compound, space group, case, method, result
Mg3BiSb5, I212121, "temperature: 900, bands: hse06, carriers: electrons, doping: 19", "AMSET without the carriers' screening of phonons (r²SCAN's bands fitted to HSE06's, with spin-orbit coupling)", "n-type Seebeck coefficient S (10¹⁹ cm⁻³, 900 K, AMSET) -443 μV K⁻¹; AMSET-calculated power factor (PF) at 900 K, maximised over electron concentration 47.4 μW/(cm K²); maximum n-type power factor along the best axis at 900 K (AMSET) 59.3 μW/(cm K²); best-to-worst-axis S²σ ratio at 900 K from AMSET, at the electron concentration that maximizes the best-axis S²σ 2.3; maximum figure of merit zT under electron doping at 900 K using an assumed lattice thermal conductivity 2.18"
ZrSn2Se4, Pbam, "temperature: 900, bands: hse06, carriers: electrons, doping: 19", "AMSET without the carriers' screening of phonons (r²SCAN's bands fitted to HSE06's, with spin-orbit coupling)", "n-type Seebeck coefficient S (10¹⁹ cm⁻³, 900 K, AMSET) -518 μV K⁻¹; AMSET-calculated power factor (PF) at 900 K, maximised over electron concentration 13.1 μW/(cm K²); maximum n-type power factor along the best axis at 900 K (AMSET) 38.3 μW/(cm K²); best-to-worst-axis S²σ ratio at 900 K from AMSET, at the electron concentration that maximizes the best-axis S²σ 141.1; maximum figure of merit zT under electron doping at 900 K using an assumed lattice thermal conductivity 0.84"
pyrite-type ZnSe2, -, "temperature: 900, bands: hse06, carriers: electrons, doping: 19", "AMSET without the carriers' screening of phonons (r²SCAN's bands fitted to HSE06's, with spin-orbit coupling)", "n-type Seebeck coefficient S (10¹⁹ cm⁻³, 900 K, AMSET) -501 μV K⁻¹; AMSET-calculated power factor (PF) at 900 K, maximised over electron concentration 20.3 μW/(cm K²); maximum n-type power factor along the best axis at 900 K (AMSET) 20.3 μW/(cm K²); best-to-worst-axis S²σ ratio at 900 K from AMSET, at the electron concentration that maximizes the best-axis S²σ 1.0; maximum figure of merit zT under electron doping at 900 K using an assumed lattice thermal conductivity 1.16"
Ag2AuSn5P6, I-42m, "temperature: 900, bands: hse06, carriers: electrons, doping: 19", "AMSET without the carriers' screening of phonons (r²SCAN's bands fitted to HSE06's, with spin-orbit coupling)", "n-type Seebeck coefficient S (10¹⁹ cm⁻³, 900 K, AMSET) -415 μV K⁻¹; AMSET-calculated power factor (PF) at 900 K, maximised over electron concentration 36.2 μW/(cm K²); maximum n-type power factor along the best axis at 900 K (AMSET) 39.8 μW/(cm K²); best-to-worst-axis S²σ ratio at 900 K from AMSET, at the electron concentration that maximizes the best-axis S²σ 1.2; maximum figure of merit zT under electron doping at 900 K using an assumed lattice thermal conductivity 1.98"
Ba3GaN3, P21/c, "temperature: 900, bands: hse06, carriers: electrons, doping: 19", "AMSET without the carriers' screening of phonons (r²SCAN's bands fitted to HSE06's, with spin-orbit coupling)", "n-type Seebeck coefficient S (10¹⁹ cm⁻³, 900 K, AMSET) -504 μV K⁻¹; AMSET-calculated power factor (PF) at 900 K, maximised over electron concentration 3.4 μW/(cm K²); maximum n-type power factor along the best axis at 900 K (AMSET) 3.7 μW/(cm K²); best-to-worst-axis S²σ ratio at 900 K from AMSET, at the electron concentration that maximizes the best-axis S²σ 1.2"
Tl3Sc3Te2Se4, C2/m, "temperature: 900, bands: hse06, carriers: electrons, doping: 19", "AMSET without the carriers' screening of phonons (r²SCAN's bands fitted to HSE06's, with spin-orbit coupling)", "n-type Seebeck coefficient S (10¹⁹ cm⁻³, 900 K, AMSET) -467 μV K⁻¹; AMSET-calculated power factor (PF) at 900 K, maximised over electron concentration 4.2 μW/(cm K²); maximum n-type power factor along the best axis at 900 K (AMSET) 5.9 μW/(cm K²); best-to-worst-axis S²σ ratio at 900 K from AMSET, at the electron concentration that maximizes the best-axis S²σ 2.1; maximum figure of merit zT under electron doping at 900 K using an assumed lattice thermal conductivity 0.32"
NaCu3HfSe4, P-43m, "temperature: 900, bands: hse06, carriers: electrons, doping: 19", "AMSET without the carriers' screening of phonons (r²SCAN's bands fitted to HSE06's, with spin-orbit coupling)", "n-type Seebeck coefficient S (10¹⁹ cm⁻³, 900 K, AMSET) -313 μV K⁻¹; AMSET-calculated power factor (PF) at 900 K, maximised over electron concentration 5.8 μW/(cm K²); maximum n-type power factor along the best axis at 900 K (AMSET) 5.8 μW/(cm K²); best-to-worst-axis S²σ ratio at 900 K from AMSET, at the electron concentration that maximizes the best-axis S²σ 1.0; maximum figure of merit zT under electron doping at 900 K using an assumed lattice thermal conductivity 0.41"
LiTlS, P4/nmm, "temperature: 900, bands: hse06, carriers: electrons, doping: 19", "AMSET without the carriers' screening of phonons (r²SCAN's bands fitted to HSE06's, with spin-orbit coupling)", "n-type Seebeck coefficient S (10¹⁹ cm⁻³, 900 K, AMSET) -429 μV K⁻¹; AMSET-calculated power factor (PF) at 900 K, maximised over electron concentration 9.5 μW/(cm K²); maximum n-type power factor along the best axis at 900 K (AMSET) 10.2 μW/(cm K²); best-to-worst-axis S²σ ratio at 900 K from AMSET, at the electron concentration that maximizes the best-axis S²σ 1.3; maximum figure of merit zT under electron doping at 900 K using an assumed lattice thermal conductivity 0.59"